DFT results

r2SCAN+rVV10 predicts that MoP₂O₈ (#164) has a splitting of the top two valence bands of 0.00 eV.

r2SCAN+rVV10 gives AgK₅O₂Te (#123) a splitting of the top two valence bands of 0.00 eV.